DFT results

When the reaction TiCl3* → TiCl2* + Cl* (further dissociation; following TiCl4 → TiCl3* + Cl*; the grafted Ti is bonded to two O of the surface) on adsorbate-free monoclinic HfO2(-111) (1.31 nm² simulation cell) is calculated with r²SCAN+rVV10, the d(Ti–Cl) at the TS (bond cleaved) is 2.52 angstrom and the minimum possible magnitude of the imaginary frequency at the saddle point is 27 cm⁻¹.